NiCu₂Ru₅ [#166]; r2SCAN; density 11.10 g/cm³; mean distance to the nearest neighbour 2.517 Å; lattice constant a 4.187 Å; lattice constant c 20.43 Å; mean distance from the Cu site to its 3 nearest neighbours 2.530 Å
FeNiSn [F-43m]; PBEsol+SOC; largest spin moment on one atom 2.902 μB; largest orbital moment on one atom, in size 0.098 μB
Rh₈Ge [#139], -3% biaxial strain parallel to (110); PBEsol; density of states within about 0.2 eV of the Fermi level 1.364 states/eV per atom; energy relative to the unstrained cell 24.77 meV/atom; mean in-plane stress, positive in tension -10.84 GPa
Mo₂HfN₂ [#71]; PET-OMAD-S (machine-learned potential); lowest optical phonon at the zone centre (negative if imaginary) 89.15 cm⁻¹